Calculated properties

| compound | symmetry | case | method | theoretical E_g [eV] |
|---|---|---|---|---|
| tetragonal ordered Sr₀.₅Ca₀.₅F₂ | P4/mmm, no. 123 | 1/1 SL | LDA (VWN) | 6.6 |
| orthorhombic chromium tetraboride | Pnnm, no. 58 | - | DFT (LDA) | 0.0 |
| Ca2LuGeN | P4/mmm | - | DFT-HSE06 | 0.0 |
| monoclinic HfZrNb₄N₂ | P2₁/m, no. 11 | 2/2 SL | DFT-PBEsol | 0.0 |